Simulation summary

gas-phase reaction SnH3(OMe) → SnH2 + MeOH | CCSD(T)//PBE0-D3(BJ) (remark: not checked against measurements) | reaction enthalpy at 298 K: 87.5 kJ/mol
gas-phase reaction CH3CH2NHCH3 → CH3NHCH2 + CH3 | r2SCAN+rVV10//PBE0-D3(BJ) | reaction enthalpy at 298 K: 309.8 kJ/mol
the gas-phase reaction CH3 → CH2 + H | ωB97M(2)//PBE0-D3(BJ) | reaction enthalpy at 298 K: 459.3 kJ/mol
gas-phase protolysis Pt(CH3)2(cod) + N2H4 → Pt(NH2NH)(CH3)(cod) + CH4, cod: 1,5-cyclooctadiene | PBE0-D3(BJ)//ωB97X-D3(BJ) (remark: the same calculation in ωB97M-V missed its lab check on transition metals' reaction enthalpies) | reaction enthalpy at 298 K: -34.2 kJ/mol